Simulation summary

Within r²SCAN + transition-state theory with a kT/h prefactor, a Si dangling bond back-bonded to three O atoms near the Si(001)/SiO₂ interface, model 2 (2.6 Å into the amorphous SiO2 from interface 1, total charge 0, reaction: Si• + H2S → Si-SH + H) (remark: one path at one site in one model; the bonds that change differ from those named; the released atom ends up bonded, not free; not checked against measurements) is found to have a log10(k_rev/s⁻¹) with zero-point energy correction at 125 °C of -1.3 and a log10(k_rev/s⁻¹) with zero-point energy correction at 400 °C of 4.8. Within r²SCAN with HSE06 band edges, Sb on Mg's site in MgZnO2 [Pmc21] (an ordered alloy, with the pure elements as reservoirs) (remark: not checked against measurements) is found to have a midgap formation energy of 4.22 eV and a most stable charge state with the Fermi level at midgap of 1 e. Within harmonic transition-state theory on rev-vdW-DF2, the reaction Ta(NH3)Cp(CO)* → Ta(NH3)(Cp)* + CO* on N-terminated ε-TaN(10-11) (remark: this method missed its lab check on barriers) is found to have a log10 of the forward rate constant in s⁻¹ at 200 °C of 4.1, a log10 of the forward rate constant in s⁻¹ at 300 °C of 5.6, a log10 of the forward rate constant in s⁻¹ at 400 °C of 6.6 and a common logarithm of the rate constant of the back reaction in s⁻¹ per site, at 300 °C and unit coverages of 12.5. Within PBEsol, orthorhombic Mo₂C [Pbcn] (ζ-Fe2N-type structure, axes a < c < b, in shear on (100) along [001], other stresses relaxed) (remark: not checked against measurements) is found to have a γ_eng at τ_peak of 17.5 %. a wurtzite-type Al₀.₆₇Sc₀.₃₃N(0001) capacitor with Ti-terminated TiN(111) electrodes at zero bias (8 cation planes thick, ordered alloy with zigzag chains of the rarer cation, rock-salt TiN strained to fit the film, abrupt single-domain model, with Hf in place of all the outermost cations at its top interface, polarized toward the top interface) was studied in r²SCAN+rVV10 (remark: the same calculation in HSE06 missed its lab check; the electrode is strained by up to 5.6%), where its n-type Schottky barrier with polarisation pointing away from the interface equals 0.51 eV, its electron barrier height for polarization directed toward the interface equals 0.91 eV, its hole barrier Φ_h at the interface with negative bound polarization charge equals 2.74 eV and its φ_Bp at the interface where P points from the film into the electrode equals 2.34 eV. Within ωB97M-V/SMD//B3LYP-D4, hydrated OH⁻ cleaving the Ge-Ge bond of Ge(OGeH₃)₂(GeH₃)-GeH₃, a cluster model of Ge under its native oxide (3 further explicit waters, etchant at 1 mol/L, associative path) (remark: this method missed its lab check; ωB97M-V's barriers for Ge and SiGe are far above those from measured etch rates) is found to have a Gibbs free energy barrier at 25 °C (largest rise from the reactants or any preceding minimum) of 71.8 kJ/mol, a log10 of the reaction rate per bond in 1/s from the Eyring equation at 25 °C with 1 M etchant of 0.2 and a per-bond log_10(k_TST/L mol⁻¹ s⁻¹) at 25 °C in the dilute limit of 0.2. Within r²SCAN+rVV10, a Cl atom (bonded to Mo, and to Zr of the surface; Cl-Mo 2.59 Å, Cl-surface Zr 2.68 Å) of intact adsorbed MoOCl4 on bare monoclinic ZrO2(-111) (coverage 0.75 per nm²) (remark: partly dissociated, with a bond stretched by over 18%) is found to have a vertical offset Δz from the highest non-H atom of the pre-adsorption surface of 1.3 angstrom. Within HSE06 ΔSCF, a Si atom (bonded to 3 O at 1.61 to 1.62 Å and 1 Si at 2.31 Å; bonded to the added O; 0.2 Å into the Si from the Si/SiO2 interface at the channel's upper face) at interstitial O (charge 0; 0.8 Å into the Si from the Si/SiO2 interface at the channel's upper face) in a stack of film of HfO₂ on SiO₂-covered Si(001) (remark: atoms' shifts narrowly missed their lab check; one small model of the interface; the frozen core made Si's shifts 12% too large in test molecules) is found to have a Si 2p core-level shift relative to the same atom in the defect-free structure of 0.45 eV. The Na–N complex (Na_Mg–N_O) in cubic MgO [Fm-3m] (charge +4, Cs symmetry) was studied in r2SCAN, where its average N–O bond length over 3 bonds to the defect N equals 1.442 angstrom, its average Na–O bond length over 3 bonds to the defect Na equals 2.100 angstrom and its net spin magnetic moment equals 0 μB. wurtzite-structure Zn₀.₆₇Mg₀.₃₃O with 4.17% cation-site occupancy by zirconium and 4.17% charge-compensating metal-site vacancies (stress-free, one quasi-random Zn28Mg16Zr2O48 cell, uniform polarization reversal through the layered hexagonal structure) was studied in HSE06 on r²SCAN+rVV10 geometries, where its calculated band gap (at the transition state) equals 3.5 eV. Within HSE06, the Ga_Si substitutional defect near the Si₃N₄/GaN interface, polar-face model (2.6 Å into the amorphous Si3N4 from interface 1, the Ga face, (0001), of GaN against Si3N4, at a site bonded to 4 N) (remark: one site in one model; the glass itself may hold the carrier; the defect moves or rebonds away from this site; this method missed its lab check) is found to have an ε(0/-1) − E_VBM, GaN of 0.82 eV, a conduction band minimum of GaN minus the (0/-1) charge transition level of 2.39 eV, a (0/-1) charge transition level above the VBM of amorphous Si₃N₄ of 0.37 eV and a conduction band minimum of amorphous Si₃N₄ minus the (0/-1) charge transition level of 4.08 eV. The vacancy–Sr complex (V_O–Sr_Hf) in monoclinic HfO₂ [P2₁/c] (charge -1, spin 1/2, on the O site with 3 Hf at a mean 2.08 Å, about C1 symmetry, nucleus: Hf with 6 O at 1.98 to 2.24 Å, 3.56 Å from the atom with the most spin) was studied in r²SCAN on HSE06 geometries (remark: hardly checked against measurements for such a metal; the orbital term is left out, and may be large; the isotropic part lacks core polarization), where its ¹⁷⁷Hf Fermi contact hyperfine interaction equals 132 MHz and its ¹⁷⁷Hf dipolar HFC A_dip (A∥ = A_iso + 2A_dip) equals 11.3 MHz. Within HSE06, F on C's site next to Mg on Si's site in 4H-SiC [P63mc] (4H polytype, charge 0, spin 1/2, on the hexagonal site of C and the quasi-cubic site of Si, about C1 symmetry, nucleus: Si with 4 C at 1.88 to 1.89 Å, 2.92 Å from the atom with the most spin) (remark: this charge is never the stable one) is found to have an atomic spin population (Voronoi partitioning) of 0.022 electrons, a local s-channel spin population (PAW-sphere projection) of 0.004 electrons, a p-projected spin magnetization within the atom's PAW sphere of 0.006 electrons and a d-projected spin magnetization within the atom's PAW sphere of 0.004 electrons. Within binary-encounter-Bethe (BEB) theory on G0W0 levels//ωB97X-D3(BJ), gaseous Hf(NEtMe) (name: (ethylmethylamido)hafnium) (remark: not checked against measurements) is found to have a total electron ionization cross section at 50 eV of 18.5 Å², a total electron ionization cross section at 70 eV of 18.7 Å², a total electron ionization cross section at 100 eV of 17.6 Å², a total electron ionization cross section at 200 eV of 13.4 Å², a total electron ionization cross section at 500 eV of 7.67 Å² and a total electron ionization cross section at 1000 eV of 4.61 Å². The reaction N(surface) + 1/2 O2(g) → O(surface) + 1/2 N2(g) on initially bare ZrN(100) after substitution of 1.2 N/nm² by O (0.84 nm² cell) was studied in rev-vdW-DF2//r²SCAN+rVV10 (remark: not checked against measurements), where its ΔE_r averaged over coverage from 0 to this value equals -1.96 eV. The ligand transfer Cl* + Al(CH3)3 → CH3* + AlCl(CH3)2, which hands CH3 to a top Co atom (originally bonded to 5 Cl) on CoCl₂(10-14) (1.49 nm² cell) was studied in RPBE//r²SCAN+rVV10 (remark: r2SCAN+rVV10 missed its lab check on barriers; a higher saddle may lie on the way; a lower path may exist; its electronic state is in doubt), where its reverse activation barrier relative to the adsorbed products equals 0.76 eV. Vacancy-assisted Si migration in cubic HfC [Fm-3m] (on C's site, paired with a vacancy of C) was studied in r2SCAN (remark: not checked against measurements), where its vacancy–solute binding energy, positive for attraction equals 0.13 eV. Within PBEsol, the band of the symmetric Si-Cl stretch of Cl bonded to Si (one mode per cell) at the reacting site after the step SiH2Cl2(g) → SiHCl2* + H* (at the two atoms of one dimer (bare Ge and bare Ge)) on adsorbate-free Ge(001)-(2x1) (2.6 nm² cell) (remark: the product may have lower forms) is found to have a bond length averaged over the stretching bonds of 2.061 angstrom. Within HSE06, an O atom (bonded to 3 Hf at 2.05 to 2.21 Å; 3.1 Å from the defect's centre; 3.4 Å into the amorphous HfO2 from the interface) at an O vacancy with added 2 F (charge 0; 1.4 Å into the amorphous HfO2 from the interface) in a stack of amorphous HfO₂ on an amorphous InGa₃Zn₂O₈ substrate (remark: one small model of the interface; includes a wider rearrangement of the stack) is found to have a net charge on O from ground-state IAO population analysis of -0.78 e. Within r²SCAN+rVV10, the etch step (*NH)Si(CH3)3 + HF(g) + H2O(g) → *NH2 + H2O(g) + SiF(CH3)3(g) (HF breaking the last Si-N back bond, with H2O as the proton's relay) on α-cristobalite SiO₂(101) at a single-silanol coverage of 4.9 groups/nm² (1.63 nm² cell) (remark: this method missed its lab check on barriers) is found to have a barrier height ΔE‡ above the adsorbed pre-reaction complex of 0.81 eV, a transition-state energy relative to the separated reactants of -0.83 eV and an E_a,rev (from adsorbed products) of 0.92 eV. Within LAK on r²SCAN geometries, an O atom (bonded to 1 In and 3 Zn at 1.96 to 2.14 Å) in non-crystalline In-Zn oxide of metal composition In:Zn = 1:3 (defect-free, quenched sample 7) (remark: such values missed their lab check; a learned potential made the glass) is found to have a ¹⁷O quadrupole coupling C_Q (eQV_zz/h) of 1.58 MHz. The band of the antisymmetric N-H stretch of weakly hydrogen-bonded NH2 bonded to Si (one mode per cell) at the reacting site before the step N-H* + SiHCl3 → N-SiHCl2* + HCl on β-Si₃N₄(0001) surface terminated with 6.0 NH₂ and 6.0 NH per nm² (1.5 nm² cell) was studied in PBEsol, where its bond length averaged over the stretching bonds equals 1.023 angstrom. Within optB88-vdW//rev-vdW-DF2, NbCl₅(ads) → NbCl₄(ads) + Cl(ads) on NbSi₂(10-12) (Si termination, I precoverage 5.2 nm⁻²) (1.53 nm² cell) (remark: the same calculation in rev-vdW-DF2 missed its lab check on clean surfaces' barriers; any barrier to entering the layer is left out; only an estimate, as no saddle converged) is found to have a transition-state energy referenced to the vapor-phase reactant of -0.72 eV. Within r²SCAN on HSE06 geometries, the Mg–Al complex (Mg_C–Al_C) in diamond (C) (charge +1, spin 1, about C3v symmetry, nucleus: C with 4 C at 1.51 to 1.55 Å, 1.51 Å from the atom with the most spin, mean of 6 alike) (remark: in a test radical the isotropic part was over 25% off the all-electron value) is found to have a ¹³C isotropic hyperfine parameter a_iso of -4.66 MHz and an anisotropic ¹³C HFC A_aniso (A∥ = A_iso + 2A_aniso) of 1.58 MHz. Within r²SCAN+rVV10//rev-vdW-DF2, CH₃CHCHNCH₃* → CH₃CCHNCH₃* + H* on θ-CuAl₂(101) (Al/Cu-terminated) (remark: the same calculation in rev-vdW-DF2 missed its lab check) is found to have an intrinsic activation energy of the surface step, from the adsorbed reactant of 0.87 eV. the reaction Ni(iPr-amd)2(g) + 2 Al(CH3)2Cl(g) + 1/2 H2(g) → NiAl(s) + Al(CH3)Cl2(g) + 2 CH3CH(CH3)NC(CH3)NC(CH3)CH3(g) + 3 CH4(g) (iPr-amd: N,N'-diisopropylacetamidinate) was studied in rev-vdW-DF2 (remark: this method missed its lab check, putting depositions too far uphill), where its electronic energy of reaction equals -2.35 eV, its reaction Gibbs energy at 200 °C with all gaseous species at partial pressures of 1 bar equals -4.08 eV, its reaction Gibbs energy at 300 °C with all gaseous species at partial pressures of 1 bar equals -4.42 eV and its reaction Gibbs energy at 400 °C with all gaseous species at partial pressures of 1 bar equals -4.75 eV. Within RPBE, hexagonal HfOsGe [P-62m] (remark: not checked against measurements; the lattice has imaginary phonons at 295 K in one or more functionals) is found to have an A_FS (sum of spin-up and spin-down) of 18.6 Å⁻², a Fermi velocity averaged over the Fermi surface of 5.25 ×10⁵ m/s and a density of states at the Fermi level of 0.429 states/(eV atom). Within rev-vdW-DF2//r²SCAN+rVV10, the reaction Ti* + 4 F* + 3 HNMe2(g) → Ti vacancy + TiF(NMe2)3(g) + 3 HF(g) at a top Ti atom (originally bonded to 4 O and 2 F) on anatase TiO₂(101) covered with 10.3 F per nm² (1.16 nm² cell) (remark: r2SCAN+rVV10 missed its lab check on which materials etch) is found to have a ΔE_overall per atom removed of 5.58 eV. Within optB88-vdW//rev-vdW-DF2, the reaction SiI3CH3* → CH3* + SiI3* on Si/Ti-terminated Ti5Si3(0001) (remark: not checked against measurements; the program warned about an electronic state) is found to have a reaction energy with each species adsorbed separately of -2.37 eV. The H–B complex (Hᵢ–B_Al) in wurtzite AlN (charge 0, spin 1/2, about Cs symmetry, nucleus: Al with 4 N at 1.87 to 1.90 Å, 4.78 Å from the atom with the most spin, mean of 2 alike) was studied in DD-PBE0 on HSE06 geometries (remark: this charge is never the stable one; the isotropic part lacks core polarization), where its ²⁷Al isotropic hyperfine coupling constant equals 14.2 MHz and its ²⁷Al anisotropic hyperfine constant b (A∥ = a + 2b) equals 0.81 MHz. Within RPBE-D3//r²SCAN+rVV10, acetic acid adsorbed on GaN(10-10), with one F on each top Ga and one H on each top N (coverage 1.01 per nm², intact) (remark: not checked against measurements) is found to have an energy of adsorption, negative when adsorption is favorable of -0.78 eV. Within HSE06, Pt at an interstitial site (Ptᵢ) in α-Al₂O₃ (net spin 1 μB at charge -1 and 0 μB at charge -2, in a metastable form at charge -1) (remark: one charge is never the lowest (negative U); one vibration describes it poorly; such barriers missed their lab check, and real ones can be far lower) is found to have a classical electron trapping barrier from configuration-coordinate potential energy curves, defect charge -1 before capture of 0.34 eV, a nonradiative electron capture barrier in the Marcus approximation, charge state -1 before capture of 0.27 eV and a Marcus activation energy for hole capture by the defect in charge state -2 of 0.64 eV.